DFT results

Q: What does r²SCAN give for AgFeO$_4$ (#82) (keeping the RuAgO$_4$ lattice) (remark: doubtful: it relaxed to a cell whose proportions differ from the given one's by over 8%)?
A: The lowest zone-center optical phonon frequency (negative if imaginary) is 81.44 cm⁻¹.